| Compound | System | Functional | Remark | Result |
|---|---|---|---|---|
| CH4 adsorbate on the Al termination of Al3Ti(110) with an existing CH3 adlayer (8.6 CH3 nm⁻²) | periodic surface cell of 1.4 square nanometres | rev-vdW-DF2 | the surface itself rearranges; the layer rearranges into a lower form than its reference; an adsorbed state may be short-lived; the layer has a lower arrangement that the search missed; the layer is metastable | ΔΦ (after minus before adsorption) -0.03 eV; wavenumber of the stiffest harmonic adsorbate mode 3059 cm-1 |
| regular Ge-Ge bond near the GeO2/Ge(001) interface (model 2) | 0.0 Å into the Ge from interface 1, total charge 0, reaction: Ge-Ge + H2 → Ge-H + H-Ge | DFT-HSE06 | one path at one site in one model; not checked against measurements | activation barrier in the forward direction 2.19 eV; reverse energy barrier 1.69 eV; energy change of the reaction (products minus reactants) 0.50 eV |